First-principles data

Ni5O8 (C2/m, no. 12), (100) facet, 4.5 Å thick
functional: PBEsol+SOC
remark: not the ground state
E_vac − E_CBM: 5.1 eV

VZn2Ga (P4/mmm, no. 123), neutral interstitial O atom, 32-atom supercell, elemental reference states
functional: DFT (r2SCAN)
ΔE_f: -1.2 eV

Ti2WNi (Fm-3m), Zr substituting for Ti, 1 in 16
functional: DFT (r2SCAN)
electronic density of states near the Fermi level (within about 0.4 eV): 0.626 states/eV per atom

InSiTe3, neutral Te vacancy in a sheet, 30-atom cell
functional: DFT (PBEsol)
remark: doubtful
E_vac − E_CBM: 4.4 eV

B6C (R-3m, no. 166), As at the C position, substituted fraction x = 1/8
functional: hybrid DFT (HSE06)
electronic density of states near the Fermi level (within about 0.4 eV): 0.114 states/eV per atom

Zr4RuRh (P4/mmm, no. 123)
functional: DFT (PBEsol)
second-order elastic constant C33: 202.7 GPa
second-order elastic constant C44: 66.88 GPa
Poisson's ratio ν_H in the Hill approximation: 0.310
longitudinal sound speed in the polycrystalline material: 5.253 km s⁻¹
shear sound speed (polycrystalline): 2.756 km s⁻¹
elastic-constant Debye temperature T_D: 346.6 K

D019 Ti3Sn, Cu at the Sn position, substituted fraction x = 1/6
functional: DFT (PBEsol)
electronic density of states near the Fermi level (within about 0.4 eV): 1.187 states/eV per atom

UTcC2 (Pnma, no. 62)
functional: r2SCAN+SOC
electronic density of states near the Fermi level (within about 0.4 eV): 1.125 states/eV per atom

Ti3CS (Cmcm), neutral O interstitial, 30-atom cell, from the pure elements
functional: DFT (r2SCAN)
ΔE_f: -3.3 eV

Mg5Rh4In (P4/mmm, no. 123), (110) facet, 8.8 Å thick
functional: DFT (PBEsol)
electronic density of states near the Fermi level (within about 0.2 eV): 0.700 states/eV per atom

potassium dichloroiodate(I) (KICl2) (R-3m, no. 166), Se at the I position, substituted fraction x = 1/7
functional: r2SCAN+D3(BJ)-ATM
total magnetization of the cell: 1 μB
largest local magnetic moment (spin contribution): 0.529 μB

scheelite-type scandium orthovanadate (I4_1/a, no. 88), In at the Sc position, substituted fraction x = 1/4
functional: r2SCAN+D3(BJ)
ΔE_sub: 5.4 eV

Mo6PtGa (Pm-3, no. 200), neutral Mo vacancy defect, supercell of 32 atoms
functional: DFT (r2SCAN)
electronic density of states near the Fermi level (within about 0.4 eV): 0.728 states/eV per atom

Mg3Hg2Se5 (I-4m2), (100) surface, 4.3 Å film
functional: hybrid DFT (HSE06)
mean NN distance: 2.524 Å
film thickness measured between the outermost atomic centers: 3.412 Å
minimum atomic pair distance r_min: 2.487 Å

ordered InAs0.5Sb0.5 (I-42d, no. 122)
functional: DFT (PBEsol)
formation energy per atom: -0.1 eV per atom

PtNi3Al4 (I4/mmm, no. 139), (100) facet, 6.2 Å thick
functional: hybrid DFT (HSE06)
remark: doubtful
electronic density of states near the Fermi level (within about 0.2 eV): 0.334 states/eV per atom

Zn8Se4TeS3 (R3m)
functional: DFT (PBEsol)
CBM effective mass: 0.12 m₀

SrY4Se5 (R-3m, no. 166), neutral Se vacancy defect (site 1 of 3), 30-atom supercell, elemental reference states
functional: DFT (PBEsol)
ΔE_f: 3.9 eV

CsKZn2As2 (P-3m1, no. 164), (11-20) facet, 8.4 Å thick
functional: DFT (r2SCAN)
E_vac − E_CBM: 2.1 eV

Cs2SeCl6 (Fm-3m), neutral Se interstitial, 36-atom cell
functional: r2SCAN+D3(BJ)-ATM
remark: doubtful: the moment doesn't fit the electron count, so bands are partly filled on this k-mesh
calculated largest energy gap near the Fermi level: 0.610 eV
calculated E_gap (HOMO-LUMO): 0.000 eV

CoPd2 (Immm, no. 71), (010) facet, 9.2 Å thick
functional: DFT (r2SCAN)
mean NN distance: 2.607 Å
film thickness measured between the outermost atomic centers: 7.556 Å
minimum atomic pair distance r_min: 2.574 Å

Cs2PtHgBr6 (I4/mmm, no. 139), neutral Br vacancy defect (next to 1 Pt), supercell of 30 atoms
functional: hybrid DFT (HSE06)
calculated largest energy gap near the Fermi level: 0.413 eV
calculated E_gap (HOMO-LUMO): 0.413 eV
total magnetization of the cell: 1 μB
largest local magnetic moment (spin contribution): 0.364 μB

Sc6AsP2Sb3 (C2/m, no. 12), neutral Sb vacancy defect (site 1 of 2), 36-atom supercell, elemental reference states
functional: r2SCAN+D3(BJ)
remark: doubtful: it includes the strain energy of another functional's geometry
ΔE_f: 2.9 eV

IrCo14Ni (P4/mmm), Au substituting for Co (site 5 of 5), 1 in 28
functional: DFT (r2SCAN)
lattice parameter along the a axis: 5.042 Å
c-axis lattice parameter: 7.133 Å
doped-site bond distance d_avg, averaged over the 12 nearest neighbours: 2.597 Å
ΔV_atom/V_atom: 1.922 %